Computed values

Formula; System; Theory; Remark; ¹⁷O quadrupole coupling constant (C_Q) [MHz]; Asymmetry η_Q of the quadrupole coupling tensor
amorphous-phase InGaZnO4; "O atom (neighbours Ga at 1.89 Å (which has 4 O), Zn at 1.96 Å (5 O), In at 2.14 Å (4 O), Zn at 2.16 Å (5 O); 2.71 Å from the defect) at interstitial H (charge -1; as H on metal; nearest metals Zn at 1.8 Å, In at 2.0 Å, Ga at 2.8 Å, Ga at 3.1 Å and In at 3.2 Å)"; DFT-r2SCAN; "such values missed their lab check; a learned potential made the glass; usually not the lowest form at this charge"; -3.84; 0.53